Task: estimate the DFT-HSE06 result for cerium incorporated on the tantalum sublattice in alpha-Ta2C (P-3m1) (1/18 substitution).
Answer: density of states within about 0.4 eV of the Fermi level 0.254 states/eV per atom